Calculated properties

Compound & Case & Functional & Remark & Standard Gibbs energy difference (products − reactants) at 25 °C [kJ mol⁻¹] \\
\hline
aqueous conversion of [Ni(H2O2)(O2)(H2O)4]⁺ (octahedral, quartet, ligand bound by 1 O and 1 OH, protonated at O and coordinated O) to [Ni(H2O2)(O2)(H2O)3]⁺ (octahedral, doublet, ligand bound by 2 O and 1 OH, protonated at O and coordinated O) & balanced by liquid water; ligand, in any protonation state: peroxide & LC-ωPBE-D3(BJ)/SMD//B3LYP-D4 with no outer waters & not checked against measurements; a ligand is largely a radical, so the oxidation state is only formal & 62.9 \\
the aqueous conversion of [CrO2(C3H3O4)(OH)] (tetrahedral, singlet, ligand bound by 1 carboxyl O, protonated at carboxyl O) to [CrO3(C3H4O4)] (tetrahedral, singlet, ligand bound by 1 carboxyl O, protonated at carboxyl O ×2) & balanced by liquid water; ligand, in any protonation state: malonate & LC-ωPBE-D3(BJ)/SMD//B3LYP-D4 with no outer waters & not checked against measurements & 7.2 \\
the aqueous conversion of [Hf(H3SiO4)(OH)2(H2O)3]⁺ (distorted octahedral, singlet, ligand bound by 1 O, protonated at O ×3) to [Hf(H3SiO4)(OH)2(H2O)4]⁺ (pentagonal bipyramidal, singlet, ligand bound by 1 O, protonated at O ×3) & balanced by liquid water; ligand, in any protonation state: silicate & r2SCAN-D4/SMD//B3LYP-D4 with no outer waters & not checked against measurements & 17.5 \\
aqueous conversion of [Zn(C2H2N3)(C2H3N3)(H2O)4]⁺ (octahedral, singlet, ligand bound by 2 ring N, protonated at ring N) to [Zn(C2H3N3)2(OH)(H2O)]⁺ (tetrahedral, singlet, ligand bound by 2 ring N, protonated at ring N ×2) & balanced by liquid water; ligand, in any protonation state: 1,2,4-triazole & LC-ωPBE-D3(BJ)/SMD//B3LYP-D4 with no outer waters & not checked against measurements & -22.2 \\
aqueous conversion of [Ce(C6H4O2)2(OH)(H2O)]²⁻ (roughly trigonal prismatic, doublet, ligand bound by 4 phenolic O) to [Ce(C6H4O2)2(OH)(H2O)2]²⁻ (octahedral, doublet, ligand bound by 3 phenolic O) & balanced by liquid water; ligand, in any protonation state: catecholate & PBE0-D3(BJ)/SMD//B3LYP-D4 with no outer waters & not checked against measurements & 13.5 \\
the aqueous conversion of [Fe(C6H19N4)(OH)(H2O)2]³⁺ (distorted octahedral, sextet, ligand bound by 3 amine N, protonated at amine N) to [Fe(C6H19N4)(OH)(H2O)2]³⁺ (octahedral, doublet, ligand bound by 3 amine N, protonated at amine N) & ligand, in any protonation state: triethylenetetramine & r2SCAN-D4/SMD//B3LYP-D4 with no outer waters & not checked against measurements & 26.0 \\
aqueous conversion of [Hf(C6H5O)(OH)(H2O)6]²⁺ (dodecahedral, singlet, ligand bound by 1 phenolic O) to [Hf(C6H5O)(OH)(H2O)4]²⁺ (octahedral, singlet, ligand bound by 1 phenolic O) & balanced by liquid water; ligand, in any protonation state: phenolate & ωB97M-V/SMD//B3LYP-D4 with 12 explicit outer waters and a learned potential's vibrations & not checked against measurements; unsure by about 10 kJ/mol & 33.0 \\
the aqueous conversion of [Sn(C2H8N2)(C2H9N2)(OH)]²⁺ (distorted seesaw, singlet, ligand bound by 3 amine N, protonated at amine N) to [Sn(C2H8N2)2]²⁺ (seesaw, singlet, ligand bound by 4 amine N) & balanced by liquid water; ligand, in any protonation state: ethylenediamine & LC-ωPBE-D3(BJ)/SMD//B3LYP-D4 with no outer waters & not checked against measurements & -20.7 \\
the aqueous conversion of [Co(C6H6NO6)(H2O)2]⁻ (distorted octahedral, quartet, ligand bound by 1 amine N and 3 carboxyl O) to [Co(C6H6NO6)(H2O)3]⁻ (capped octahedral, quartet, ligand bound by 1 amine N and 3 carboxyl O) & balanced by liquid water; ligand, in any protonation state: nitrilotriacetate & r2SCAN-D4/SMD//B3LYP-D4 with no outer waters & not checked against measurements & 10.8 \\
aqueous conversion of [Sn(C6H6O7)(H2O)] (distorted seesaw, singlet, ligand bound by 1 alcohol OH and 2 carboxyl O, protonated at carboxyl O and coordinated alcohol O) to [Sn(C6H6O7)] (trigonal pyramidal, singlet, ligand bound by 1 alcohol OH and 2 carboxyl O, protonated at carboxyl O and coordinated alcohol O) & balanced by liquid water; ligand, in any protonation state: citrate & PBE0-D3(BJ)/SMD//B3LYP-D4 with no outer waters & not checked against measurements & 1.0 \\
aqueous conversion of [Ba(NH3)(H2O)8]²⁺ (capped square antiprismatic, singlet) to [Ba(NH3)(H2O)7]²⁺ (dodecahedral, singlet) & equation balanced using liquid H2O & LC-ωPBE-D3(BJ)/SMD//B3LYP-D4 with no outer waters & not checked against measurements & -9.9 \\
aqueous conversion of [Bi(C2HO4)(H2O)6]²⁺ (dodecahedral, singlet, ligand bound by 2 carboxyl O, protonated at carboxyl O) to [Bi(C2HO4)(H2O)5]²⁺ (pentagonal bipyramidal, singlet, ligand bound by 2 carboxyl O, protonated at carboxyl O) & balanced by liquid water; ligand, in any protonation state: oxalate & ωB97M-V/SMD//B3LYP-D4 with no outer waters & not checked against measurements & 5.9 \\
aqueous conversion of [Sr(C6H6O7)(H2O)6] (dodecahedral, singlet, ligand bound by 2 carboxyl O, protonated at alcohol O and carboxyl O) to [Sr(C6H6O7)(H2O)7] (dodecahedral, singlet, ligand bound by 1 carboxyl O, protonated at alcohol O and carboxyl O) & balanced by liquid water; ligand, in any protonation state: citrate & LC-ωPBE-D3(BJ)/SMD//B3LYP-D4 with no outer waters & not checked against measurements & 9.5 \\
aqueous conversion of [Ag(C2H8N2)(OH)] (distorted T-shaped, singlet, ligand bound by 2 amine N) to [Ag(C2H8N2)(OH)] (linear, singlet, ligand bound by 1 amine N) & ligand, in any protonation state: ethylenediamine & r2SCAN-D4/SMD//B3LYP-D4 with no outer waters & not checked against measurements & -5.3 \\
aqueous conversion of [Ge(H2PO4)(H2O)3]⁺ (seesaw, singlet, ligand bound by 1 phosphoryl O, protonated at phosphoryl O ×2) to [Ge(H3PO4)(OH)(H2O)]⁺ (trigonal pyramidal, singlet, ligand bound by 1 phosphoryl O, protonated at phosphoryl O ×3) & balanced by liquid water; ligand, in any protonation state: phosphate & r2SCAN-D4/SMD//B3LYP-D4 with no outer waters & not checked against measurements & -5.9 \\
aqueous conversion of [Hg(C2HO4)(H2O)5]⁺ (octahedral, singlet, ligand bound by 1 carboxyl O, protonated at carboxyl O) to [Hg(C2HO4)(H2O)3]⁺ (square pyramidal, singlet, ligand bound by 2 carboxyl O, protonated at carboxyl O) & balanced by liquid water; ligand, in any protonation state: oxalate & ωB97M-V/SMD//B3LYP-D4 with 12 explicit outer waters and a learned potential's vibrations & not checked against measurements; unsure by about 10 kJ/mol & 2.0 \\
the aqueous conversion of [Sn(NH2OH)(OH)(H2O)2]⁺ (distorted seesaw, singlet, ligand bound by 1 O on N, protonated at amine N) to [Sn(NH2OH)(OH)(H2O)2]⁺ (seesaw, singlet, ligand bound by 1 amine N, protonated at O on N) & ligand, in any protonation state: hydroxylamine & ωB97M-V/SMD//B3LYP-D4 with no outer waters & not checked against measurements & 1.9 \\
aqueous conversion of [CeF3(H2O)4] (distorted pentagonal bipyramidal, doublet) to [CeF3(H2O)3] (octahedral, doublet) & equation balanced using liquid H2O & r2SCAN-D4/SMD//B3LYP-D4 with no outer waters & not checked against measurements; Ce's f orbital was held fixed, which can move it by several kJ/mol & -1.9 \\
the aqueous conversion of [TaO(H2SiO4)(OH)3(H2O)]²⁻ (distorted octahedral, singlet, ligand bound by 1 O, protonated at O ×2) to [TaO(H2SiO4)(OH)3]²⁻ (octahedral, singlet, ligand bound by 2 O, protonated at O ×2) & balanced by liquid water; ligand, in any protonation state: silicate & r2SCAN-D4/SMD//B3LYP-D4 with no outer waters & not checked against measurements & 9.7 \\
the aqueous conversion of [Zr(C6H5O7)(OH)2(H2O)2]⁻ (capped octahedral, singlet, ligand bound by 1 alcohol O and 2 carboxyl O, protonated at carboxyl O) to [Zr(C6H6O7)(OH)3]⁻ (octahedral, singlet, ligand bound by 1 alcohol OH and 2 carboxyl O, protonated at carboxyl O and coordinated alcohol O) & balanced by liquid water; ligand, in any protonation state: citrate & r2SCAN-D4/SMD//B3LYP-D4 with no outer waters & not checked against measurements & -0.9 \\
the aqueous conversion of [Sc(C6H5O2)(H2O)6]²⁺ (pentagonal bipyramidal, singlet, ligand bound by 1 phenolic O, protonated at phenolic O) to [Sc(C6H5O2)(H2O)7]²⁺ (dodecahedral, singlet, ligand bound by 1 phenolic O, protonated at phenolic O) & balanced by liquid water; ligand, in any protonation state: catecholate & PBE0-D3(BJ)/SMD//B3LYP-D4 with no outer waters & not checked against measurements & 16.6 \\
aqueous conversion of [Ca(C2H4NO2)(OH)(H2O)5] (capped trigonal prismatic, singlet, ligand bound by 1 carboxyl O) to [Ca(C2H4NO2)(OH)(H2O)4] (octahedral, singlet, ligand bound by 1 carboxyl O) & balanced by liquid water; ligand, in any protonation state: glycinate & ωB97M-V/SMD//B3LYP-D4 with no outer waters & not checked against measurements & 7.0 \\
the aqueous conversion of [Pt(C2O4)(OH)2(H2O)2] (octahedral, singlet, ligand bound by 2 carboxyl O) to [Pt(C2HO4)(OH)3(H2O)2] (octahedral, singlet, ligand bound by 1 carboxyl O, protonated at carboxyl O) & balanced by liquid water; ligand, in any protonation state: oxalate & r2SCAN-D4/SMD//B3LYP-D4 with no outer waters & not checked against measurements & 29.2 \\
aqueous conversion of [WO2(C6H5O)(OH)2]⁻ (trigonal bipyramidal, singlet, ligand bound by 1 phenolic O) to [WO2(C6H5O)(OH)2(H2O)]⁻ (octahedral, singlet, ligand bound by 1 phenolic O) & balanced by liquid water; ligand, in any protonation state: phenolate & ωB97M-V/SMD//B3LYP-D4 with no outer waters & not checked against measurements & 10.5 \\